{"formula": "adsorbed H2S on clean TaC(100)", "case": "coverage 0.78 per nm², intact", "xc": "rev-vdW-DF2", "remark": "the same calculation in r2SCAN+rVV10 missed its lab check", "E_ads (negative for stable adsorption) [eV]": -0.74}
{"formula": "two-atom system of uncharged Xe and Tl in free space", "case": "lowest electronic state found, relative to the separate atoms", "xc": "scalar-relativistic CCSD(T)", "remark": "not checked against measurements; lacks spin-orbit coupling, which matters here", "interatomic potential at 2 Å [eV]": 10.03, "interatomic potential at 2.2 Å [eV]": 5.321, "interatomic potential at 2.4 Å [eV]": 2.814, "interatomic potential at 2.6 Å [eV]": 1.458, "interatomic potential at 2.8 Å [eV]": 0.722, "interatomic potential at 3 Å [eV]": 0.328}